Q: What does r2SCAN+D3(BJ)-ATM give for Ag2AsS3(010) surface (Imm2) (5.7 Å thick layer)?
A: The work function is 5.48 eV.

Q: What does r2SCAN+SOC give for Pt5Cu3 (R-3m)?
A: The density of states within about 0.4 eV of the Fermi level is 0.681 states/eV per atom.

Task: estimate the PBEsol result for Os2SiGe (P2_1).
Answer: onset of strong absorption (10 per μm) 0.897 eV, reflectance at 589 nm 48.77 %, refractive index at 589 nm 4.718, refractive index at 193 nm 3.074 and extinction coefficient at 193 nm 2.950

Task: estimate the r²SCAN result for a substitutional In impurity at the Si site (site 3 of 3) in Y2Ir3Si5 (C2/c) (substitution level 1/20).
Answer: density of states within about 0.4 eV of the Fermi level 0.324 states/eV per atom